Q: What does ωB97M-V/SMD//B3LYP-D4 with no outer waters give for aqueous [Ca(H2SiO4)(H2O)6] (capped octahedral, singlet, ligand bound by 1 O, protonated at O ×2; ligand, in any protonation state: silicate)?
A: The IAO partial charge of Ca is 1.77 e, the net charge on the H<sub>2</sub>SiO<sub>4</sub> ligand from IAO population analysis is -1.63 e, the mean IAO partial charge on the H₂O ligands is -0.02 e and the most positive IAO partial charge among the hydrogen atoms is 0.428 e.